Simulation summary

r2SCAN+rVV10 predicts that thallium terbium telluride (TlTb$_4$Te$_3$) (space group P2/c, no. 13) (remark: 4f moments left out) has a total magnetic moment per atom of 0.00 μB per atom.
r2SCAN meta-GGA gives the (112) facet of hafnium vanadium germanide (HfVGe) (space group I4/mmm, no. 139) an E$_{surf}$ of 1.98 J/m2.
r2SCAN+U gives hexagonal CoO a maximum magnetic moment on an individual atom of 2.46 μ_B, a magnetisation μ$_{0M}$ of 0.00 T and an energy gain of the FM state over the most stable alternative spin configuration of -56 meV per magnetic atom. Experimentally, CoO (NaCl type, Fm-3m) has an ordered moment of 3.8 μB (for Co, extrapolated to 0 K).
r2SCAN meta-GGA predicts that BaSi$_2$B$_2$O$_8$ (space group Pnma, no. 62) has an incompressibility of 76 GPa.